Computed values

## the reaction SiF2I2* → SiF2I* + I* on Si-terminated NiSi2(111)
harmonic transition-state theory on RPBE//rev-vdW-DF2 results
log10 of the backward rate constant in site⁻¹ s⁻¹ at 300 °C and unit coverages: -0.1
base-10 logarithm of the reactive sticking coefficient at 300 °C: -11.2

## dissociative electron ionisation of an isolated HfClBr3 molecule giving neutral HfBr3, Cl⁺ and 2 outgoing electrons
CCSD(T)//ωB97X-D3(BJ) results
remark: not checked against measurements
thermochemical reaction threshold ΔE(0 K): 18.09 eV

## gas-phase insertion transition state [Si(CH3)4···SiH2]‡ leading to CH3SiH2Si(CH3)2CH3, singlet path
ωB97X-D3(BJ) results
imaginary frequency magnitude: 348 cm-1
net charge of the first reactant fragment from Hirshfeld population analysis: 0.10 e

## hydrogenated amorphous silicon, with 10% H (modelled as H12Si108), reaction Si-Si + H2O → Si-OH + H-Si of one molecule with one Si-Si bond, at one 2.37 Å bond picked as typical, with the attacked Si bonded to 4 Si, and the leaving Si to 4 Si at angles of 90°, 96° and 116° to the bond
transition-state theory on r²SCAN+rVV10 results
remark: not checked against measurements; a learned potential made the glass; some cells of the glass have a lower form; the highest of 2 saddles; a higher saddle may lie on the way; no tunnelling or back reaction
reaction rate per bond at 400 °C in equilibrium with a gas reservoir at 1 bar (log10 of the value in s⁻¹): -15.2
reaction rate per bond at 900 °C in equilibrium with a gas reservoir at 1 bar (log10 of the value in s⁻¹): -6.4

## neutral As atom interacting with a neutral Ag atom in vacuum, lowest electronic state found, relative to the separate atoms
scalar-relativistic LDA results
remark: not checked against measurements
interaction potential at an internuclear distance of 1.4 Å: 24.12 eV
interaction potential at an internuclear distance of 1.5 Å: 14.22 eV
interaction potential at an internuclear distance of 1.6 Å: 7.879 eV
interaction potential at an internuclear distance of 1.8 Å: 1.198 eV
interaction potential at an internuclear distance of 2 Å: -1.441 eV
interaction potential at an internuclear distance of 2.2 Å: -2.319 eV

## [As(C2H3O2)(OH)2] in aqueous solution, trigonal pyramidal, singlet, ligand bound by 1 carboxyl O; ligand, in any protonation state: acetate
ωB97M-V/SMD//B3LYP-D4 with no outer waters results
Wiberg bond index (WBI) for As–O(carboxyl): 0.60
minimum arsenic–hydroxide Wiberg bond index: 0.83
highest WBI among the As–OH bonds: 0.86

## Co substituting for Ru at the Σ3 (111)[1-10] symmetric tilt grain boundary in CsCl-type RuAl, 6.49 solute atoms per nm²
LDA + Landauer transport results
remark: the same calculation in r2SCAN missed its lab check on pure metals' clean boundaries; the functionals differ widely on the added resistance; what a magnetic solute adds depends strongly on the functional; the functionals differ on the solute's moment; may not be converged; its magnetic state is unsure
solute-induced increase in specific grain boundary resistance: -0.54 fΩ m²
RA: 0.950 fΩ m²
⟨R⟩, average electron reflection probability: 56.8 %
areal Landauer conductance: 0.5980 ×10¹⁵ S/m²

## clean Si(001)-2×1, with one P atom just under the site, reaction SiH3CH3(g) → SiH2CH3* + H* (dissociative adsorption) at the two atoms of one dimer (bare Si and bare Si), 2.36 nm² cell
r²SCAN+rVV10 results
product-state bond length of the newly formed Si–Si bond: 2.34 angstrom
d_H-Si (new bond, final state): 1.49 angstrom

## Y/Al co-doped SrTiO3 perovskite (2 Y replacing Sr and 2 Al replacing Ti per 8 f.u.), one quasi-random cell, stress-free, space group P1, pseudocubic axes a ≤ b ≤ c
DFT-PBEsol results
remark: the same calculation in PBEsol on the r2SCAN+rVV10 structure missed its lab check
optical dielectric constant along the a axis: 5.62
high-frequency relative permittivity ε_∞ in the b direction: 5.55
ε^∞_cc: 5.55

## amorphous indium gallium zinc oxide with an atomic ratio of In:Ga:Zn = 1:3:2, O atom (neighbours Ga at 1.82 Å (which has 4 O), Zn at 1.98 Å (5 O), In at 2.05 Å (5 O)), defect-free, quenched sample 3, 1 eV broadening, energy scale calibrated to ZnO's measured peak
LAK with a full core hole on r²SCAN geometries results
remark: such values missed their lab check; a learned potential made the glass
O K-edge onset energy (σ = 0.25 Mb): 532.02 eV
absorption-weighted mean photon energy ⟨E⟩ at the O K edge from 528 to 548 eV: 538.59 eV
O K-edge XAS peak position (1st of 4 peaks): 535.4 eV
hν at the 2nd of 4 O K-edge absorption maxima: 537.8 eV
O K-edge photoabsorption peak location (no. 3 of 4): 543.3 eV
position of the 4th of 4 absorption peaks at the O K edge: 547.0 eV

## bulk Ga2O3 [C2/m], etch reaction 1/2 Ga2O3(s) + 3 CF3COOH(g) → Ga(CF3COO)3(g) + 1.5 H2O(g)
r²SCAN+rVV10 results
overall reaction energy, normalised to the number of atoms removed: 0.65 eV

## a-Al2O3 on a-SiO2, Al atom (bonded to 4 O at 1.76 to 1.91 Å and 1 F at 2.02 Å; bonded to the added F; 2.0 Å into the amorphous Al2O3 from the interface) at an O vacancy with added F (charge +1; 0.3 Å into the amorphous Al2O3 from the interface) in a stack
PBEsol ΔSCF on HSE06 geometries results
remark: atoms' shifts narrowly missed their lab check; one small model of the interface; includes a wider rearrangement of the stack; the frozen core made Al's shifts 12% off in test molecules
Al 2p binding energy shift relative to the average inside the defect-free amorphous Al2O3: 0.93 eV
ΔE_init(Al 2p) relative to the mean binding energy inside defect-free a-Al2O3: 0.85 eV
core-hole relaxation contribution to the Al 2p chemical shift vs. the defect-free a-Al2O3 interior average: 0.08 eV